{"formula": "3C-SiC", "sg": "F-43m", "case": "point defect Ta_Si, net charge +1 e", "xc": "GGA-PBEsol", "remark": "from a small supercell, whose images affect the defect strongly", "distance from Ta to C (the 4 nearest C) [Å]": 2.02, "stretching force constant between Ta and C (the 4 nearest C) [eV/Å²]": 17.4}